Simulation summary

When BaVNiAs2 (I-4m2, No. 119) is calculated with PBEsol+DMFT, the largest paramagnetic-state d-shell local moment at long times is 0.973 Bohr magnetons, the largest instantaneous d-electron local moment is 2.107 Bohr magnetons and the m*/m_band is 1.956.
When the RuPt(11-20) surface (R-3m, No. 166) (4.1 Å thick film) is calculated with PBEsol+DMFT, the largest paramagnetic-state d-shell local moment at long times is 0.555 Bohr magnetons, the largest instantaneous d-electron local moment is 1.732 Bohr magnetons and the m*/m_band is 1.314.
When CoNi3Mn4 (Im-3m, No. 229) is calculated with PBEsol+DMFT, the largest paramagnetic-state d-shell local moment at long times is 3.579 Bohr magnetons and the largest instantaneous d-electron local moment is 3.724 Bohr magnetons.
We ran PBEsol+DMFT on an Au_Ni center (site 2 of 4) in MnFe6Ni7 (P4/mmm, No. 123) (14.3% Au doping) and found that its largest paramagnetic-state d-shell local moment at long times is 2.973 Bohr magnetons and its largest instantaneous d-electron local moment is 3.267 Bohr magnetons.
When MnFe2CoNi2 (P4mm, No. 99) is calculated with PBEsol+DMFT, the largest paramagnetic-state d-shell local moment at long times is 2.015 Bohr magnetons and the largest instantaneous d-electron local moment is 2.478 Bohr magnetons.
We ran PBEsol+DMFT on Ti8N3O2 (C2/m, No. 12) and found that its largest paramagnetic-state d-shell local moment at long times is 0.147 Bohr magnetons, its largest instantaneous d-electron local moment is 1.568 Bohr magnetons and its m*/m_band is 1.218.
We ran PBEsol+DMFT on TiCrAl6 (P4/mmm) and found that its largest paramagnetic-state d-shell local moment at long times is 1.792 Bohr magnetons and its largest instantaneous d-electron local moment is 2.578 Bohr magnetons.
When a sheet of FeTa2S6 (C2/m) (2 layers) is calculated with PBEsol+DMFT, the largest paramagnetic-state d-shell local moment at long times is 2.114 Bohr magnetons and the largest instantaneous d-electron local moment is 2.397 Bohr magnetons.
We ran PBEsol+DMFT on anti-post-perovskite V3PN and found that its largest paramagnetic-state d-shell local moment at long times is 0.212 Bohr magnetons, its largest instantaneous d-electron local moment is 1.838 Bohr magnetons and its m*/m_band is 1.311.
When a Ti_Cu center in CuBS2 (I-42d, No. 122) (25% Ti doping) is calculated with PBEsol+DMFT, the largest paramagnetic-state d-shell local moment at long times is 2.563 Bohr magnetons and the largest instantaneous d-electron local moment is 2.742 Bohr magnetons.
We ran PBEsol+DMFT on a Ni_Cu center in CaCuAs (P31m, No. 157) (1 out of 9) and found that its largest paramagnetic-state d-shell local moment at long times is 0.876 Bohr magnetons and its largest instantaneous d-electron local moment is 1.057 Bohr magnetons.
When W2Fe3P (P6_3/mmc, No. 194) is calculated with PBEsol+DMFT, the largest paramagnetic-state d-shell local moment at long times is 0.520 Bohr magnetons and the largest instantaneous d-electron local moment is 1.800 Bohr magnetons.
When MnAg3Pt5 (Imm2, No. 44) is calculated with PBEsol+DMFT, the largest paramagnetic-state d-shell local moment at long times is 3.998 Bohr magnetons and the largest instantaneous d-electron local moment is 4.091 Bohr magnetons.
We ran PBEsol+DMFT on MnAlSi (P4/nmm, No. 129) and found that its largest paramagnetic-state d-shell local moment at long times is 1.426 Bohr magnetons, its largest instantaneous d-electron local moment is 2.264 Bohr magnetons and its m*/m_band is 3.130.
When Hf10VSnSb4 (C2, No. 5) is calculated with PBEsol+DMFT, the largest paramagnetic-state d-shell local moment at long times is 0.491 Bohr magnetons and the largest instantaneous d-electron local moment is 1.951 Bohr magnetons.
When Zn substituting for Ga (site 1 of 2) in MnGa2S3Te (P1) (1 in 10) is calculated with PBEsol+DMFT, the largest paramagnetic-state d-shell local moment at long times is 4.760 Bohr magnetons and the largest instantaneous d-electron local moment is 4.786 Bohr magnetons.
We ran PBEsol+DMFT on Ta substituting for Ge in Ni2GeO4 (Fd-3m) (1 in 4) and found that its largest paramagnetic-state d-shell local moment at long times is 1.874 Bohr magnetons and its largest instantaneous d-electron local moment is 1.909 Bohr magnetons.
When the MnRhCoSi(110) surface (F-43m, No. 216) (4.1 Å thick film) is calculated with PBEsol+DMFT, the largest paramagnetic-state d-shell local moment at long times is 3.898 Bohr magnetons and the largest instantaneous d-electron local moment is 3.998 Bohr magnetons.
When CrAu8 (I4/mmm) is calculated with PBEsol+DMFT, the largest paramagnetic-state d-shell local moment at long times is 4.479 Bohr magnetons and the largest instantaneous d-electron local moment is 4.540 Bohr magnetons.
When a (100) film of Co3PtNi2 (about 11 Å thick (on the ordered crystal's own axes)) is calculated with PBEsol+DMFT, the largest paramagnetic-state d-shell local moment at long times is 1.483 Bohr magnetons, the largest instantaneous d-electron local moment is 1.854 Bohr magnetons and the m*/m_band is 2.880.
We ran PBEsol+DMFT on Mn3Si (Fm-3m, No. 225) and found that its largest paramagnetic-state d-shell local moment at long times is 2.231 Bohr magnetons and its largest instantaneous d-electron local moment is 2.704 Bohr magnetons.
When a Co_Fe center in Zr3Fe (P4/mmm, No. 123) (1 out of 8) is calculated with PBEsol+DMFT, the largest paramagnetic-state d-shell local moment at long times is 0.631 Bohr magnetons and the largest instantaneous d-electron local moment is 1.782 Bohr magnetons.
We ran PBEsol+DMFT on a neutral Ni vacancy (next to 6 Ag and 6 Ni) in Ni7Ag2 (P-31m) (27-atom cell) and found that its largest paramagnetic-state d-shell local moment at long times is 0.415 Bohr magnetons and its largest instantaneous d-electron local moment is 1.035 Bohr magnetons.
We ran PBEsol+DMFT on MnCo3Al2 (P4/mmm, No. 123) and found that its largest paramagnetic-state d-shell local moment at long times is 3.206 Bohr magnetons and its largest instantaneous d-electron local moment is 3.439 Bohr magnetons.
We ran PBEsol+DMFT on BaSr2V3O9 (P-3m1, No. 164) and found that its largest paramagnetic-state d-shell local moment at long times is 0.418 Bohr magnetons, its largest instantaneous d-electron local moment is 1.585 Bohr magnetons and its m*/m_band is 1.636.
When Heusler FeCo2Ge is calculated with PBEsol+DMFT, the largest paramagnetic-state d-shell local moment at long times is 2.541 Bohr magnetons and the largest instantaneous d-electron local moment is 2.736 Bohr magnetons.
We ran PBEsol+DMFT on FeMnAl2 (P4/mmm) and found that its largest paramagnetic-state d-shell local moment at long times is 2.544 Bohr magnetons and its largest instantaneous d-electron local moment is 2.940 Bohr magnetons.
When the (110) surface of WIr3Co2 (C2/m) (5.1 Å film) is calculated with PBEsol+DMFT, the largest paramagnetic-state d-shell local moment at long times is 1.389 Bohr magnetons, the largest instantaneous d-electron local moment is 1.812 Bohr magnetons and the m*/m_band is 2.417.
We ran PBEsol+DMFT on the (110) surface of Fe5GaAl4 (P4/mmm) (4.0 Å film) and found that its largest paramagnetic-state d-shell local moment at long times is 1.704 Bohr magnetons, its largest instantaneous d-electron local moment is 2.261 Bohr magnetons and its m*/m_band is 3.871.
When La2YMn4Sn4 (Immm, No. 71) is calculated with PBEsol+DMFT (remark: not the ground state), the largest paramagnetic-state d-shell local moment at long times is 3.696 Bohr magnetons and the largest instantaneous d-electron local moment is 3.802 Bohr magnetons.
When a Ru_Al^0 center (next to 4 Al and 4 Ru) in TiRuAl2 (F-43m, No. 216) (supercell size: 32 atoms) is calculated with PBEsol+DMFT, the largest paramagnetic-state d-shell local moment at long times is 0.563 Bohr magnetons and the largest instantaneous d-electron local moment is 1.623 Bohr magnetons.
When the SrNiGeN(100) surface (P4/nmm, No. 129) (3.8 Å thick film) is calculated with PBEsol+DMFT, the largest paramagnetic-state d-shell local moment at long times is 0.000 Bohr magnetons, the largest instantaneous d-electron local moment is 0.598 Bohr magnetons and the m*/m_band is 1.004.